Simulation summary

compound & space group & method & remark & E_mix (ref. MgHgI4 and MgCdI4, both P21/m) [meV per atom] \\
\hline
ordered Mg0.5Cd0.25Hg0.25I2 & Pm & PBE0 & doubtful: it includes the strain energy of another functional's geometry & 0.003 \\